At the LAK on r2SCAN geometries level, 3C-SiC (space group F-43m) with 1.56% of the C atoms replaced by In (7.6×10²⁰ cm⁻³) (non-SOC calculation, ordered array of neutral impurities, host at its undoped r2SCAN lattice constants) (remark: not checked against measurements) shows a computed mean energy of the lowest minority-spin impurity band in the gap (above the valence band edge) of 1.58 eV, a computed bottom of the lowest minority-spin impurity band in the gap (above the valence band edge) of 1.44 eV, a computed top of the lowest minority-spin impurity band in the gap (above the valence band edge) of 2.05 eV, an electron filling of the lowest-energy minority-spin impurity band in the bandgap of 97 %, a share on In of the lowest minority-spin impurity band in the gap of 31 % and a projected weight on the indium dopant's neighbours of the lowest minority-spin impurity band in the band gap of 28 %.

According to r2SCAN meta-GGA, heavily N-doped 4H-SiC (P6_3mc) with 6.25% substitution on the Si sublattice (3.0×10²¹ cm⁻³) (uncharged dopants in a regular array, each on a quasi-cubic site next to 4 carbon atoms, r2SCAN lattice as before doping, mirror-only site symmetry, SOC ignored) (remark: not checked against measurements; another form is close in energy, and other methods may prefer it; the valence band edge is ill-defined) has a computed mean energy of the lowest minority-spin impurity band in the gap (above the valence band edge) of 0.18 eV, a computed bottom of the lowest minority-spin impurity band in the gap (above the valence band edge) of -0.58 eV, a computed top of the lowest minority-spin impurity band in the gap (above the valence band edge) of 0.73 eV, an electron filling of the lowest-energy minority-spin impurity band in the bandgap of 100 %, a share on N of the lowest minority-spin impurity band in the gap of 14 % and a projected weight on the nitrogen dopant's neighbours of the lowest minority-spin impurity band in the band gap of 39 %.

According to TASK on r2SCAN geometries, heavily In-doped 4H-SiC (P6_3mc) with 2.78% substitution on the C sublattice (1.3×10²¹ cm⁻³) (periodically repeated neutral dopants, h site coordinated by 4 Si, r2SCAN lattice constants of the pristine host, site symmetry 3m, no SOC) (remark: not checked against measurements; another form is close in energy, and other methods may prefer it) has a computed mean energy of the lowest minority-spin impurity band in the gap (above the valence band edge) of 1.35 eV, a computed bottom of the lowest minority-spin impurity band in the gap (above the valence band edge) of 1.24 eV, a computed top of the lowest minority-spin impurity band in the gap (above the valence band edge) of 1.43 eV, an electron filling of the lowest-energy minority-spin impurity band in the bandgap of 100 %, a share on In of the lowest minority-spin impurity band in the gap of 32 % and a projected weight on the indium dopant's neighbours of the lowest minority-spin impurity band in the band gap of 26 %.

At the HSE06 on r2SCAN geometries level, 3C-SiC (F-43m) with Al on 3.7% of the C sites (1.8×10²¹ cm⁻³) (periodic array of neutral dopants, at the undoped r2SCAN lattice, no spin-orbit coupling) (remark: not checked against measurements; the valence band edge is ill-defined) shows a computed mean energy of the lowest minority-spin impurity band in the gap (above the valence band edge) of 0.87 eV, a computed bottom of the lowest minority-spin impurity band in the gap (above the valence band edge) of 0.62 eV, a computed top of the lowest minority-spin impurity band in the gap (above the valence band edge) of 2.19 eV, an electron filling of the lowest-energy minority-spin impurity band in the bandgap of 88 %, a share on Al of the lowest minority-spin impurity band in the gap of 24 % and a projected weight on the aluminum dopant's neighbours of the lowest minority-spin impurity band in the band gap of 38 %.

According to TASK on r2SCAN geometries, 3C-SiC (F-43m) with Al on 3.12% of the C sites (1.5×10²¹ cm⁻³) (periodic array of neutral dopants, at the undoped r2SCAN lattice, no spin-orbit coupling) (remark: not checked against measurements; the valence band edge is ill-defined) has a computed mean energy of the lowest minority-spin impurity band in the gap (above the valence band edge) of 1.11 eV, a computed bottom of the lowest minority-spin impurity band in the gap (above the valence band edge) of 0.96 eV, a computed top of the lowest minority-spin impurity band in the gap (above the valence band edge) of 1.61 eV, an electron filling of the lowest-energy minority-spin impurity band in the bandgap of 96 %, a share on Al of the lowest minority-spin impurity band in the gap of 20 % and a projected weight on the aluminum dopant's neighbours of the lowest minority-spin impurity band in the band gap of 33 %.

At the r2SCAN meta-GGA level, P63mc GaN containing 2.7×10²¹ cm⁻³ of Ge_N substitutional defects (6.25% of N sites) (non-SOC calculation, ordered array of neutral impurities, host at its undoped r2SCAN lattice constants) (remark: not checked against measurements; the valence band edge is ill-defined) shows a computed mean energy of the lowest minority-spin impurity band in the gap (above the valence band edge) of 0.29 eV, a computed bottom of the lowest minority-spin impurity band in the gap (above the valence band edge) of -0.31 eV, a computed top of the lowest minority-spin impurity band in the gap (above the valence band edge) of 0.70 eV, an electron filling of the lowest-energy minority-spin impurity band in the bandgap of 100 %, a share on Ge of the lowest minority-spin impurity band in the gap of 29 % and a projected weight on the germanium dopant's neighbours of the lowest minority-spin impurity band in the band gap of 31 %.

At the LAK on r2SCAN geometries level, 4H-SiC (P63mc) with In on 6.25% of the C sites (3.0×10²¹ cm⁻³) (periodic array of neutral dopants, site beside 4 Si (hexagonal), at the undoped r2SCAN lattice, site symmetry 3m, no spin-orbit coupling) (remark: not checked against measurements; another form is close in energy, and other methods may prefer it) shows a computed mean energy of the lowest minority-spin impurity band in the gap (above the valence band edge) of 0.45 eV, a computed bottom of the lowest minority-spin impurity band in the gap (above the valence band edge) of 0.04 eV, a computed top of the lowest minority-spin impurity band in the gap (above the valence band edge) of 0.80 eV, an electron filling of the lowest-energy minority-spin impurity band in the bandgap of 100 %, a share on In of the lowest minority-spin impurity band in the gap of 19 % and a projected weight on the indium dopant's neighbours of the lowest minority-spin impurity band in the band gap of 29 %.

According to LAK on r2SCAN geometries, heavily Bi-doped 4H-SiC (P6_3mc) with 2.78% substitution on the C sublattice (1.3×10²¹ cm⁻³) (periodically repeated neutral dopants, h site coordinated by 4 Si, r2SCAN lattice constants of the pristine host, site symmetry 3m, no SOC) (remark: not checked against measurements; another form is close in energy, and other methods may prefer it; its carriers are neither clearly free nor bound; the valence band edge is ill-defined) has a computed mean energy of the lowest minority-spin impurity band in the gap (above the valence band edge) of 0.34 eV, a computed bottom of the lowest minority-spin impurity band in the gap (above the valence band edge) of 0.10 eV, a computed top of the lowest minority-spin impurity band in the gap (above the valence band edge) of 1.03 eV, an electron filling of the lowest-energy minority-spin impurity band in the bandgap of 100 %, a share on Bi of the lowest minority-spin impurity band in the gap of 30 % and a projected weight on the bismuth dopant's neighbours of the lowest minority-spin impurity band in the band gap of 15 %.

According to r2SCAN meta-GGA, GaN (P63mc) with Si on 2.78% of the N sites (1.2×10²¹ cm⁻³) (periodic array of neutral dopants, at the undoped r2SCAN lattice, no spin-orbit coupling) (remark: not checked against measurements; the valence band edge is ill-defined) has a computed mean energy of the lowest minority-spin impurity band in the gap (above the valence band edge) of 0.77 eV, a computed bottom of the lowest minority-spin impurity band in the gap (above the valence band edge) of 0.57 eV, a computed top of the lowest minority-spin impurity band in the gap (above the valence band edge) of 1.41 eV, an electron filling of the lowest-energy minority-spin impurity band in the bandgap of 94 %, a share on Si of the lowest minority-spin impurity band in the gap of 22 % and a projected weight on the silicon dopant's neighbours of the lowest minority-spin impurity band in the band gap of 29 %.

At the HSE06 on r2SCAN geometries level, 3C-SiC (F-43m) containing 1.5×10²¹ cm⁻³ of substitutional In_C (3.12% of the C sublattice) (non-SOC calculation, ordered array of neutral impurities, host at its undoped r2SCAN lattice constants) (remark: not checked against measurements) shows a computed mean energy of the lowest minority-spin impurity band in the gap (above the valence band edge) of 1.67 eV, a computed bottom of the lowest minority-spin impurity band in the gap (above the valence band edge) of 1.67 eV, a computed top of the lowest minority-spin impurity band in the gap (above the valence band edge) of 2.26 eV, an electron filling of the lowest-energy minority-spin impurity band in the bandgap of 100 %, a share on In of the lowest minority-spin impurity band in the gap of 32 % and a projected weight on the indium dopant's neighbours of the lowest minority-spin impurity band in the band gap of 28 %.

According to HSE06 on r2SCAN geometries, 4H-SiC (P63mc) with N on 2.78% of the Si sites (1.3×10²¹ cm⁻³) (periodic array of neutral dopants, site beside 4 C (quasi-cubic), at the undoped r2SCAN lattice, site symmetry m, no spin-orbit coupling) (remark: not checked against measurements; another form is close in energy, and other methods may prefer it; the valence band edge is ill-defined) has a computed mean energy of the lowest minority-spin impurity band in the gap (above the valence band edge) of 0.31 eV, a computed bottom of the lowest minority-spin impurity band in the gap (above the valence band edge) of -0.19 eV, a computed top of the lowest minority-spin impurity band in the gap (above the valence band edge) of 0.67 eV, an electron filling of the lowest-energy minority-spin impurity band in the bandgap of 100 %, a share on N of the lowest minority-spin impurity band in the gap of 21 % and a projected weight on the nitrogen dopant's neighbours of the lowest minority-spin impurity band in the band gap of 26 %.